Calculations on an O atom (bonded to C and Al) of intact adsorbed Al(OMe)3 on (101)-oriented α-cristobalite SiO2 with a single-silanol surface concentration of 4.9 × 10¹⁴ cm⁻² (coverage 0.61 per nm²) with HSE06 ΔSCF on r2SCAN+rVV10 geometries (remark: its lab check passed, but had no case like this) yield an O 1s binding energy (referenced to the vacuum level of the adsorbate-free surface, calibrated to one measured line) of 536.74 eV and an O 1s relative binding energy (substrate line set to zero) of -1.21 eV.